[r2SCAN] α-iron(III) oxide: theoretical lowest direct bandgap = 1.54 eV; vs experimental value: smallest direct gap = 2.58 eV (corundum, photoelectrochemical spectral response)
[HSE06] BiCu2I5 (I4/m): theoretical lowest direct bandgap = 1.13 eV
[r2SCAN+rVV10] MnCrN2 (I-42d): theoretical lowest direct bandgap = 0.67 eV
[HSE06] NdAgSe2 (P-42_1m) (remark: 4f levels left out): theoretical lowest direct bandgap = 1.79 eV
[HSE06] CuGaCl4 (P-42c): theoretical lowest direct bandgap = 3.83 eV, density = 2.81 g/cm³, decomposition energy ΔEd (compound minus competing phases) = -43 meV/atom
[HSE06] Li4Cr3MoO8 (R-3m): theoretical lowest direct bandgap = 3.09 eV, density = 4.71 g/cm³, decomposition energy ΔEd (compound minus competing phases) = 44 meV/atom
[HSE06] CsAsSO6 (P21/m): theoretical lowest direct bandgap = 5.13 eV
[HSE06] pyrite-type germania: theoretical lowest direct bandgap = 3.19 eV, density = 6.78 g/cm³, decomposition energy ΔEd (compound minus competing phases) = 249 meV/atom; vs experimental value: GeO2 (amorphous): density = 3.63 g/cm³ (290 K); GeO2 (rutile, P42/mnm): band gap = 4.68 eV
[HSE06+D3] SrMg2Br6 (P-31m): theoretical lowest direct bandgap = 5.38 eV, density = 3.92 g/cm³
[r2SCANh] rubidium stannate (Cmcm): theoretical lowest direct bandgap = 3.85 eV, density = 4.92 g/cm³, decomposition energy ΔEd (compound minus competing phases) = -41 meV/atom
[r2SCAN] Al4O3(BO3)2 (P-3c1): theoretical lowest direct bandgap = 6.86 eV
[HSE06] Ge2As2Te5 (P-3m1): theoretical lowest direct bandgap = 0.59 eV
[HSE06] Li2C2O4 (P-1): theoretical lowest direct bandgap = 5.39 eV
[PBE] rubidium tetraselenotungstate (C2/m): theoretical lowest direct bandgap = 1.66 eV
[HSE06] Ba3SnS4 (Pm-3m): theoretical lowest direct bandgap = 1.40 eV
[HSE06] AgYTe2 (P-3m1): theoretical lowest direct bandgap = 1.81 eV
[HSE06] SiNH (Pmn2_1): theoretical lowest direct bandgap = 6.30 eV
[r2SCAN0] magnesite (magnesium carbonate) (R-3c): theoretical lowest direct bandgap = 9.05 eV, density = 3.07 g/cm³, decomposition energy ΔEd (compound minus competing phases) = -162 meV/atom; vs experimental value: density = 2.96 g/cm³ (hexagonal, 293 K)
[r2SCAN] urania (Immm): theoretical lowest direct bandgap = 0.46 eV; vs experimental value: UO2 (Fm-3m): band gap = 2.3 eV
[HSE06] Th3Se2S4 (P3m1): theoretical lowest direct bandgap = 3.45 eV
[r2SCAN+rVV10] TlAlTe2 (I4/mcm): theoretical lowest direct bandgap = 0.88 eV
[HSE06] ordered RbK2Sb0.5P0.5 (R-3m): theoretical lowest direct bandgap = 1.60 eV
[HSE06] stannite Cu2HgSnSe4 (I-42m): theoretical lowest direct bandgap = 0.35 eV, density = 6.35 g/cm³; vs experimental value: band gap = 0.17 eV (tetragonal), density = 6.531 g/cm³ (stannite, 300 K, X-ray)
[HSE06] rhombohedral Bi2Te3 (R-3m): theoretical lowest direct bandgap = 0.75 eV; vs experimental value: smallest direct gap = 0.18 eV